Simulation summary

Task: estimate the r2SCAN result for K1 S2 Sb1 (C2/c).
Answer: magnetic moment per atom 0.00 μB per atom